Calculated properties

A Cl atom (in ClGa; bonded to Ga) of reacted GaCl3 (split into ClGa (on Rh) and 2 × Cl (on Rh)) on Rh(111) (clean surface) (surface coverage 1.01 nm⁻²) was studied in PBEsol ΔSCF on r2SCAN+rVV10 geometries (remark: its lab check passed, but had no case like this; other products may be lower; a charge-transfer final state, so the main line may lie higher), where its Cl 2p3/2 core-level binding energy (CLBE, Fermi-level reference, aligned to one measured peak) equals 198.33 eV.